First-principles data

Calculations on 3C-SiC:In (F-43m, [In] = 3.0×10²¹ cm⁻³, 6.25% of C sites) (neutral dopants arranged periodically, fixed undoped r2SCAN cell, without spin-orbit interaction) with r²SCAN (remark: not checked against measurements) yield a band velocity relative to the undoped band's (corrected for the array's band folding, valence band, at the level that one hole per dopant would reach) of 0.99, a retained unfolding weight (valence band, at the level for 1 hole per dopant) of 55 %, a share of the band on In (valence band, at the level that one hole per dopant would reach) of 0.7 % and a share of the band on the replaced atom before doping (valence band, at the level that one hole per dopant would reach) of 4.5 %.

Calculations on Pb-doped Si (Fd-3m, 3.12 at.% substitutional Pb, 1.5×10²¹ cm⁻³) (periodic array of neutral dopants, at the undoped r2SCAN lattice, no spin-orbit coupling) with TASK on r2SCAN geometries (remark: not checked against measurements) yield a conduction band velocity normalized to the undoped band's at the level one electron per dopant would reach (corrected for the dopant array's band folding) of 1.02, a spectral weight of the unfolded conduction band at the level corresponding to one electron per dopant of 95 %, a Pb-projected weight of the conduction band at the EF expected for one electron per dopant of 5.1 % and a percentage contribution of the replaced atom to the undoped conduction band, at the level it would fill to if each dopant gave one electron of 3.1 %.

With r²SCAN, we obtain for 3C-SiC (space group F-43m) with 0.926% of the C atoms replaced by Ga (4.5×10²⁰ cm⁻³) (neutral dopants arranged periodically, fixed undoped r2SCAN cell, without spin-orbit interaction) (remark: not checked against measurements) a band velocity relative to the undoped band's (corrected for the array's band folding, valence band, at the level that one hole per dopant would reach) of 0.97, a retained unfolding weight (valence band, at the level for 1 hole per dopant) of 79 %, a share of the band on Ga (valence band, at the level that one hole per dopant would reach) of 0.4 % and a share of the band on the replaced atom before doping (valence band, at the level that one hole per dopant would reach) of 0.7 %.

Calculations on GaN in the P63mc structure containing 6.1×10²⁰ germanium impurities per cubic centimeter on 1.39% of the gallium lattice positions (neutral dopants arranged periodically, fixed undoped r2SCAN cell, without spin-orbit interaction) with TASK on r2SCAN geometries (remark: not checked against measurements) yield a relative band velocity at EF (doped/undoped, with the dopant-array band-folding correction) of 1, a spectral weight retained by the unfolded band at EF of 97 %, a projection of the band onto Ge atoms at the Fermi surface of 1.7 % and a host band weight on the substitution site before doping (at the Fermi surface) of 0.5 %.